Calculated properties

According to r2SCAN meta-GGA, Ag2In2S3O (space group Pm) has a bulk modulus of 51 GPa.
According to r2SCAN meta-GGA, a (110)-oriented PdCuZnAl surface (space group P4mm) (t_film = 12.9 Å) has a surface energy of 1.28 J/m2.
At the DFT (PBEsol) level, Rb2CaZn2Se2S2 (space group Cm) shows a formation energy of -1.23 eV/atom.
At the r2SCAN meta-GGA level, substitutional manganese on the tungsten site (next to 2 Mo, 4 Pt and 6 W) in ordered W1.5Mo1.5Pt (space group P4mm) (1 out of 12) shows a lattice constant a of 3.954 Å, a lattice constant c of 7.889 Å, a mean distance from the doped site to its 12 nearest neighbours of 2.782 Å and a change in volume per atom of -0.457 %.
At the HSE06 hybrid DFT level, substitutional cadmium on the zinc site in ScAg2ZnF7 (space group Imm2) (1 out of 4) shows a calculated widest gap near the Fermi level of 3.858 eV and a calculated gap between filled and empty levels of 3.858 eV.
According to HSE06 hybrid DFT, the (010) surface of SrCuInSe3 (space group P21/m) (8.1 Å film) has an ionization energy of 5.73 eV.
According to DFT (PBEsol), a (001)-oriented CaPdIn2 surface (space group Cmcm) (t_film = 11.6 Å) has a calculated band gap of 0.00 eV.
At the SevenNet-0 (machine-learned potential) level, a (110)-oriented Pt2Pd surface (space group I4/mmm) (t_film = 7.8 Å) shows a surface energy of 1.61 J/m2.